Simulation summary

* Rb3SbTe4 (I-43m): HSE06 hybrid DFT density ρ 4.144 g cm⁻³, average nearest-neighbor distance ⟨d_NN⟩ 3.073 Å, cell length a 8.930 Å, Sb-site bond length averaged over the 4 nearest neighbours 2.728 Å
* CH₃SiNO (Pnma), external pressure of 2 GPa: r2SCAN+D3(BJ) (remark: without LO-TO splitting) maximum zone-center phonon frequency (no LO-TO splitting) 2377 cm⁻¹
* Ru₂IrO₆ (P-3m1), -0.8% (0001) biaxial strain: MACE-MPA-0 (machine-learned potential) strain energy 1.477 meV atom⁻¹, average in-plane stress (tensile positive) -3.042 GPa
* Ba₂NiPtRu₂Ge₄ (P-4m2), +1.5% (001) biaxial strain: r2SCAN meta-GGA ε_⊥ (normal to the (001) plane) -2.294 %